r2SCAN+rVV10 predicts that C30H24CoN8O10 (P-1) has a nearest neighbours (O–H) of 1.00 Å, a nearest neighbours (N–H) of 1.06 Å, a nearest neighbours (C–H) of 1.08 Å, a nearest neighbours (C–O) of 1.25 Å, a nearest neighbours (N–N) of 1.26 Å and a nearest neighbours (C–N) of 1.34 Å.